Calculated properties

Within optB88-vdW//rev-vdW-DF2, the step c-[CH(O)CH$_2$CH$_2$CHCHCH](ad) → chd(ad) + O(ad) on the (10$\bar{1}$1) facet of Ru (chd: 1,3-cyclohexadiene) (remark: not checked against measurements) is found to have a reaction energy for separately adsorbed reactants and products of -0.85 eV. Al(CH$_3$) on Al-terminated RuAl(100) was studied in optB88-vdW//rev-vdW-DF2 (remark: the same calculation in rev-vdW-DF2 missed its lab check), where its E$_{form}$ (ref. Al(s), CH$_4$(g), H$_2$(g)) equals 0.99 eV. the gas-phase dissociative electron attachment e⁻ + MoO2I → MoOI + O⁻ was studied in r²SCAN-D4//ωB97X-D3(BJ) (remark: not checked against measurements), where its thermodynamic threshold energy at 0 K equals 4.98 eV. Within ωB97M-V/C-PCM//B3LYP-D4 with no outer waters and a literature proton hydration energy, the aqueous half-reaction [Ir(OH)4(H2O)2] + e⁻ ⇌ [Ir(OH)4(H2O)2]⁻ (remark: the same calculation in ωB97M-V/SMD missed its lab check) is found to have a standard electrode potential vs SHE of 0.02 V. the gas-phase dissociation InMe2Et⁺ → InMeEt⁺ + CH3 was studied in ωB97M-V//ωB97X-D3(BJ) (remark: not checked against measurements), where its dissociation energy at 0 K equals 0.86 eV. WC-type molybdenum phosphide was studied in r²SCAN + Boltzmann transport (remark: this method missed its lab check), where its ρ$_{ph}$ along the a axis at 373 K equals 16.3 μΩ-cm, its electron-phonon resistivity at 373 K along [001] equals 12.1 μΩ-cm and its average electrical resistivity over crystal directions at 373 K, phonon scattering only equals 14.6 μΩ-cm. Within RPBE on r²SCAN geometries, the Si PKA in silicon nitride (structure: β-Si$_3$N$_4$, coordination: 4 N, cell: 182 atoms, temperature: 0 K, knock-on direction: [-0.11 -0.13 0.24 1], angle from direction to a bonded neighbor: 23°, impact parameter: 0.7 Å to N 1.6 Å ahead, recoil energy: 56.3 eV, one trajectory) (remark: not checked against measurements) is found to have a max. PE over trajectory frames (perfect lattice taken as zero) of 40.40 eV. the reaction Al(iPr-amd)(CH3)* → Al(CH3)* + iPr-amd* on Al-terminated θ-CuAl2(001) (iPr-amd: N,N'-diisopropylacetamidinate) was studied in RPBE//rev-vdW-DF2 (remark: the saddle has no imaginary mode on a rigid slab), where its energy barrier for the surface reaction from the adsorbed initial state equals 0.82 eV. In2O3 (Ia-3) with Sc on 3.12% of the In sites (9.5×10²⁰ cm⁻³) (periodic array of neutral dopants, site beside 6 O, at the undoped r2SCAN lattice, site symmetry 2, no spin-orbit coupling) was studied in HSE06 on r²SCAN geometries (remark: not checked against measurements; another form is close in energy, and other methods may prefer it), where its CB velocity ratio (doped/undoped, corrected for zone folding, at the E$_F$ expected for 1 e⁻ per dopant) equals 0.98, its unfolded conduction band (CB) weight at the Fermi level for an electron density equal to the dopant density equals 98 %, its contribution of scandium orbitals to the conduction band at the hypothetical Fermi surface for one electron per dopant equals 0.4 % and its projected weight of the undoped conduction band on the atom to be replaced, at the level one electron per dopant would reach equals 1.6 %. Within r²SCAN+rVV10, the reaction Si-O + HF → Si-F + H-O of one molecule with one Si-O bond in Si$_2$N$_2$O in non-crystalline form (scission of a representative 1.64 Å bond, with 1 O and 3 N around the attacked silicon and 2 Si subtending 122° at the leaving oxygen) (remark: a learned potential made the glass) is found to have a calculated E$_g$ (Γ point, unreacted cell without the molecule) of 4.11 eV and a calculated Γ-point band gap of the supercell in the pre-reaction complex of 4.12 eV. silica (0001) (P3$_1$21, trigonal) (α-quartz structure, 16.2 Å slab, relaxed in the 1×1 cell, cut between atomic planes 0.54 Å apart, with O outermost on both sides, for the Si atom 0.66 Å below the outermost atom) was studied in r²SCAN (remark: may depend on the slab's thickness; the slab may have begun to change phase, so it may depend on the thickness), where its outward displacement from the ideal bulk position equals 0.80 Å, its in-plane shift Δr$_∥$ from the bulk lattice site equals 1.37 Å, its net Bader charge equals 3.25 e and its minimum Si-O distance equals 1.608 Å. A Ga atom (bonded to 4 O at 1.81 to 1.93 Å) in amorphous GaZnO_x (Ga/Zn = 1/2) (no defects, quench #1) was studied in r²SCAN with semicore states (remark: such values missed their lab check; a learned potential made the glass), where its ⁷¹Ga NMR quadrupolar coupling parameter C_Q equals 24.0 MHz. the second transition state in the aqueous cleavage of the Si-N bond of Si(NH2)3-NHSiH3 (a cluster model of silicon nitride) by HF with acetic acid (3 further explicit waters, etchant at 1 mol/L, its parts already together, associative path; at this point: H transfer) was studied in B3LYP-D4/C-PCM, where its Si–N distance to the leaving group equals 1.819 Å and its magnitude of the unstable-mode frequency equals 1025 cm⁻¹. Ag substituting for Sc in Al$_7$N$_8$Sc (Cm, monoclinic) (alloy with ordered site occupancies) was studied in HSE06, where its emission FWHM at room temperature for electron capture in charge state -1 equals 0.52 eV. Ni$_4$Sn$_2$Sr (I4/mcm, tetragonal) (at the r2SCAN equilibrium geometry) was studied in HSE06 + Boltzmann transport with a constant relaxation time (remark: the same calculation in r2SCAN missed its lab check on Hall coefficients for a constant mean free path), where its ordinary low-field Hall coefficient R$_H$ for B ∥ a at 295 K (negative for electrons) equals -1.22 ×10⁻¹⁰ m³/C, its low-field ordinary Hall coefficient R$_H$ at 295 K for B ∥ c equals -1.49 ×10⁻¹⁰ m³/C and its ordinary ⟨R$_H$⟩ (295 K, B → 0, orientation average) equals -1.31 ×10⁻¹⁰ m³/C. Within HSE06 on r²SCAN+rVV10 geometries, antipolar orthorhombic (Pbca) ZrO2 with Gd on 18.8% of the cation sites and compensating vacancies on 4.69% of the O sites (stress-free, one quasi-random Zr26Gd6O61 cell) (remark: not checked against measurements; the polar phase is strongly distorted; a more distorted form of the stress-free polar phase is lower; the antipolar phase is strongly distorted; a more distorted form of the stress-free antipolar phase is lower) is found to have an energy above the polar orthorhombic phase (Pca2_1) of -11.3 meV per formula unit.